Task: estimate the PET-MAD-S 1.6 (machine-learned potential) result for ordered Ge0.25Si0.75 in C2/m.
Answer: average volume per atom 20.8 Å3/atom

Q: What does DFT-PBE give for the (010) PtNiGeSi surface in Pmc21 (6.0-Å-thick slab)?
A: The work function Φ is 4.66 eV.

Task: estimate the PBE+D3(BJ) result for the Sn_{In} defect (site 2 of 2) in In in P63/mmc (Sn doping level: 6.25%).
Answer: DOS near E_F (about ±0.4 eV) 0.458 states/eV per atom

Task: estimate the rSCAN result for the (110) alpha-LiBi surface (11.8-Å-thick slab).
Answer: work function Φ 4.05 eV

Q: What does DFT-PBE give for the neutral V_{Zn} defect in ordered Mg0.6Zn0.4O in R-3m (supercell size: 40 atoms)?
A: The theoretical largest eigenvalue gap in the neighborhood of the Fermi level is 2.782 eV and the theoretical ε(lowest unoccupied) − ε(highest occupied) is 0.000 eV.

Task: estimate the DFT-PBEsol result for IrCo3 in P-6m2.
Answer: unit cell dimension a 2.581 angstrom and c-axis lattice parameter 8.045 angstrom

Q: What does DFT-PBEsol give for the (001) FeSi-type MnSi surface (9.0-Å-thick slab) (remark: doubtful: it includes the strain energy of another functional's geometry)?
A: The surface formation energy is 2.43 J/m².

Q: What does PBE+rVV10L give for the (010) TiSi2-type TiGe2 surface (10.8-Å-thick slab) (remark: doubtful: it includes the strain energy of another functional's geometry)?
A: The surface formation energy is 1.56 J/m².